First-principles data

At the PBEsol level, Cd substituting for Sn in NiAuSnSb (P3m1) (1 in 9) shows an electronic DOS in a window of about ±0.4 eV centered on the Fermi energy of 0.458 states/eV per atom.